First-principles data

Crystal	Symmetry	Functional	Theoretical bandgap [eV]
In2AlPSb2	C2/m	PBEsol	0.00